First-principles data

LDA run on Nb2BSb (P63/mmc) finished: formation energy from the elements = -0.5 eV atom⁻¹
RPA@r2SCAN run on ScCuS2 (R-3m) finished: formation energy from the elements = -1.5 eV atom⁻¹
PBEsol run on LiPbBi (P4/nmm) finished: formation energy from the elements = -0.3 eV atom⁻¹
r²SCAN run on In5AlAs3P3 (P3m1) finished: formation energy from the elements = -0.4 eV atom⁻¹